Calculated properties

DFT (r2SCAN) predicts that a (0001) slab of Hf3Sn2C2 (R-3m, No. 166) has an E_surf of 0.55 J/m^2.
r2SCAN+rVV10, against HSE06's band edges predicts that the H interstitial (H_{i}) in BiOS (I4/mmm, No. 139) has a depth of the defect's deepest level from the nearer band edge of 0.13 eV, a donor CTL below the CB minimum of 0.13 eV, an acceptor ionisation energy (E_A − E_V) of 0.96 eV and a formation energy of interstitial H⁺ with the Fermi level at the valence band maximum of 0.61 eV.
HSE06 with spin-orbit coupling predicts that PbHfS3 (Pnma) has a calculated energy gap of 2.00 eV.
DFT-PBEsol gives Ti3Bi (I4/mmm, No. 139) a net magnetization of 0.21 μB/atom.
hybrid DFT (HSE06) gives ThPtSn (F-43m, No. 216) a calculated energy gap of 1.06 eV.
DFT (r2SCAN) predicts that TaCo4Ga3 (Pmmn) has a bulk modulus K of 196 GPa.
DFT (r2SCAN) gives a (010) slab of Fe2CoNiSb8 (P-1, No. 2) (slab: large) a hydrogen adsorption energy calculated with the r²SCAN functional of 0.00 eV, an oxygen adsorption energy calculated with the r²SCAN functional of 0.85 eV and a r2SCAN adsorption energy of H relative to that of O of -0.86 eV.
hybrid DFT (HSE06) gives GdTiNbO6 (Pnc2, No. 30) a calculated direct band gap of 4.93 eV.